Calculated properties

isolated Cr adatom at a close-packed step edge of Ag(100) by transition-state theory on PBEsol with r2SCAN+rVV10's prefactor (remark: the same calculation in r2SCAN+rVV10 missed its lab check on barriers) → hop frequency per pathway for crossing the descending step at 25 °C 0.28 s⁻¹, hop frequency per pathway for crossing the descending step at 100 °C 120 s⁻¹, hop frequency per pathway for crossing the descending step at 250 °C 120000 s⁻¹, hop frequency per pathway for crossing the descending step at 400 °C 5.8e+06 s⁻¹
a single Mn adatom at a B step (with a triangular microfacet) of Ir(111) by transition-state theory on RPBE with r2SCAN+rVV10's prefactor (remark: the same calculation in r2SCAN+rVV10 missed its lab check on barriers) → hop frequency per pathway for crossing the descending step at 25 °C 980000 s⁻¹, hop frequency per pathway for crossing the descending step at 100 °C 1.9e+07 s⁻¹, hop frequency per pathway for crossing the descending step at 250 °C 5.6e+08 s⁻¹, hop frequency per pathway for crossing the descending step at 400 °C 3.7e+09 s⁻¹